| crystal | symmetry | theory | remark | mixing energy relative to Ga3AlO6 and In3AlO6 in the R3 structure [meV/atom] |
|---|---|---|---|---|
| ordered In0.5GaAl0.5O3 | #146 | vdW-DF-cx | doubtful: it includes the strain energy of another functional's geometry | 18.01 |